DFT results

We ran transition-state theory on optB88-vdW//r²SCAN+rVV10 on MoCl5 adsorbed on a full inhibitor layer of tris(dimethylamino)(methyl)silane (bound by SiMe(NMe2)3 + H* → SiC5H15N2* + C2H7N; 1.4 per nm²) on OH-terminated amorphous SiO2 (4.1 OH nm⁻²) (surface cell area 1.45 nm², p = 10 Pa) (remark: not checked against measurements; one patch of a glass that a learned potential made; the adsorbed precursor is ionized, so this holds only at about one per cell; the slab has a lower form; with estimated vibrations) and found that its common logarithm of the fraction of sites occupied by the intact molecule at equilibrium at 400 °C, disregarding reactions is -6.2.